Calculated properties

Q: What does r²SCAN give for Y2Ni3Si5 (Ibam)?
A: The interband contribution to ε_2 at 3 eV is 15 and the interband contribution to ε_2 at 5 eV is 11.